Q: What does DFT (r2SCAN) give for Nb2O6Pb in C2/c, monoclinic?
A: The E_f is -2.61 eV per atom.

Task: estimate the r²SCAN+rVV10 result for Cs2O4W in Pnma, orthorhombic.
Answer: bulk modulus K 26 GPa